Calculated properties

Al2Cu (space group I4/mcm), Ru randomly substituted for Cu, defect-to-lattice-site ratio 2.9:100, corresponding to 9% of the copper positions by PBEsol → typical distance from Ru to the nearest Ru 4.72 Å, typical distance from Ru to the nearest Cu 2.51 Å, typical distance from Ru to the nearest Al 2.52 Å, typical distance from Cu to the nearest Cu 2.40 Å, typical distance from Cu to the nearest Al 2.54 Å, typical distance from Al to the nearest Al 2.71 Å
amorphous multicomponent oxide with In, Ga and Zn cations in a mole ratio of 2:3:1, O atom (bonded to 1 In, 1 Ga and 1 Zn; to 1 In and 2 Ga without the defect; 3.79 Å from the defect) at an O vacancy (charge 0; the missing O was bonded to 2 Ga and 1 Zn; nearest metals Ga at 0.9 Å, Ga at 2.0 Å, Zn at 2.2 Å, Zn at 2.9 Å and Ga at 3.2 Å) by r2SCAN (remark: not checked against measurements; a learned potential made the glass; includes a lasting rearrangement of the glass; with the core hole its sign may differ) → initial-state O 1s binding-energy shift (relative to its element's mean in the defect-free film) -0.63 eV, initial-state O 1s binding-energy shift (relative to the same atom without the defect) -0.63 eV
3-atom Bi cluster on the bare, p(2×2)-reconstructed Si(100) surface with buckled dimers, putative global minimum, unreacted with the surface by PBEsol (remark: the same calculation in r2SCAN+rVV10 missed its lab check) → binding energy per atom against isolated adatoms (positive if bound) 0.62 eV, energy to detach one atom as an isolated adatom 0.22 eV, binding energy per atom against free atoms (positive if bound) 3.50 eV
Co (space group Fm-3m), in tension along [100], other stresses relaxed by PBEsol (remark: past the first instability in PBEsol) → magnetic moment (per 1-atom cell, at 15% tensile strain) 1.68 μB, magnetic moment (per 1-atom cell, at 17.5% tensile strain) 1.7 μB, magnetic moment (per 1-atom cell, at 20% tensile strain) 1.73 μB, magnetic moment (per 1-atom cell, at 22.5% tensile strain) 1.74 μB, magnetic moment (per 1-atom cell, at 25% tensile strain) 1.75 μB, magnetic moment (per 1-atom cell, at 27.5% tensile strain) 1.78 μB